Computed values

cyclopentadienyl formation on Ir(100) via cyclo[CH(O)CHCHCHCH]* → C5H5* + O* by rev-vdW-DF2 (remark: not checked against measurements) => surface reaction energy ΔE, each adsorbate in its own cell -0.77 eV
hydroxylated monoclinic HfO2(-111), with 2.3 terminal OH and 2.3 bridging OH per nm², reaction O-H* + SiBr4 → O-SiBr3* + HBr (first ligand exchange), 1.31 nm² cell by rev-vdW-DF2//r2SCAN+rVV10 (remark: not checked against measurements; other bonds change too) => ΔE_rxn (separated reactants → separated products) -0.80 eV, desorption energy of the gaseous byproduct -0.08 eV
H/Si(100)-(2×1) with H-Si-Si-H dimers, etch step (*Si)2(*SiH)SnH + H(g) → (*Si)(*SiH)SnH2 + *Si• (H• breaking the Sn-Si back bond, from the Sn side; Sn in place of the reacting Si atom), 1.18 nm² surface cell by rev-vdW-DF2//r2SCAN+rVV10 (remark: not checked against measurements) => reaction energy ΔEr (product relative to isolated reactants) -0.95 eV
glassy As2Se3, reaction Se-Se + HCl → Se-Cl + H-Se of one molecule with one Se-Se bond, at one typical 2.33 Å bond, attacked Se bonded to 1 Se and 1 As, leaving Se bonded to 1 Se and 1 As at 108° to the bond by r2SCAN on r2SCAN+rVV10 geometries (remark: the same calculation in r2SCAN+rVV10 missed its lab check on reaction energies; a learned potential made the glass; includes a settling of the glass itself) => overall reaction energy from the free gas molecule and guest-free glass to the product (negative if downhill) 0.52 eV